r2SCAN ΔSCF run on In-Ga-Zn oxide (amorphous, 3:1:2 metal atomic ratio), O atom (neighbours Ga at 1.82 Å (which has 4 O), Ga at 1.85 Å (4 O), In at 2.17 Å (5 O)), defect-free quenched configuration #5 (remark: not checked against measurements; a learned potential made the glass) finished: core-electron binding energy shift ΔCEBE of O 1s from the O mean in the defect-free film = 0.86 eV
HSE06 run on an O vacancy near the interface of amorphous Al2O3 on amorphous InGa3Zn2O8, 0.3 Å into the amorphous InGa3Zn2O8 from interface 1, at a site bonded to 1 Al + 1 Ga + 1 Zn (remark: one site in one model; includes a wider rearrangement of the stack; not converged with the cell's size; a lower structure may be missing; this method missed its lab check) finished: effective U for charge state +1 = -1.56 eV
HSE06 on r2SCAN geometries run on low-density amorphous InGaZnO₄ (5.53 g/cm³), Zn atom (bonded to 5 O; 2.70 Å from the defect) at interstitial H (charge +1; as a hydroxyl; nearest metals Ga at 2.3 Å, Zn at 2.6 Å, Zn at 2.7 Å, Ga at 2.9 Å and In at 3.1 Å) (remark: such values missed their lab check; a learned potential made the glass) finished: QCC C_Q for Zn-67 = -29.2 MHz
transition-state theory on ωB97M-V//r2SCAN+rVV10 run on amorphous SiO2 with 4.1 OH per nm², reaction O-[C3H9Si]* + Mo(NtBu)2(NMe2)2 → O-Mo(NtBu)2(NMe2)* + [C3H9Si]NMe2 (Mo(NtBu)2(NMe2)2 = bis(tert-butylimido)bis(dimethylamido)molybdenum) at a full inhibitor layer of (dimethylamino)trimethylsilane (bound by SiMe3(NMe2) + H* → SiC3H9* + C2H7N; 2.8 per nm²), less one molecule per cell,, 1.45 nm² cell, gas at 10 Pa (remark: not checked against measurements; an unconfirmed saddle; one patch of a glass that a learned potential made; the slab has a lower form; with estimated vibrations) finished: base-10 logarithm of the per-site net rate in s⁻¹ at 150 °C, assuming no competing reactions = -20.0, base-10 logarithm of the per-site net rate in s⁻¹ at 250 °C, assuming no competing reactions = -17.1, base-10 logarithm of the per-site net rate in s⁻¹ at 350 °C, assuming no competing reactions = -15.1
PBEsol run on phosphorus at the (101̄2)[12̄10] symmetric tilt grain boundary in hcp ruthenium, solute concentration at the boundary of 1 atom/0.69 nm² (remark: only its sign in r2SCAN was checked against measurements) finished: Rice-Wang ΔW_sep per solute, most favorable free-surface site on either side of the fracture (< 0 embrittling) = -1.58 eV
r2SCAN on HSE06 geometries run on alpha-Al2O3 (R-3c), interstitial Fe, charge 0, spin 1, about S6 symmetry, nucleus: O with 4 Al at 1.86 to 1.98 Å, 4.65 Å from the atom with the most spin, mean of 6 alike finished: ¹⁷O quadrupolar coupling constant C_Q = 2.25 MHz, local spin population from Voronoi analysis = 0.001 electrons
HSE06 on r2SCAN+rVV10 geometries run on a free-standing (111) film of 3 cation layers cut from polar orthorhombic (Pca21) Hf0.5Zr0.5O2, polar axis c, Hf and Zr in alternate planes, 1×2 cell, with 1 × (O²⁻ added on the positive face and O²⁻ taken off on the negative face) per 91 Å² cell (remark: not checked against measurements; the k-mesh can miss a band edge) finished: bulk-based EA of the positively polarized surface = 2.36 eV, electron affinity of the P− face measured from the bulk E_C = 2.17 eV
PBE0-D3(BJ)//ωB97X-D3(BJ) run on the gas-phase dissociative electron attachment e⁻ + CH2SiH3 → SiH2CH2⁻ + H, parent molecule: silylmethyl radical (remark: not checked against measurements) finished: thermodynamic energy threshold E_thr at 0 K = 2.15 eV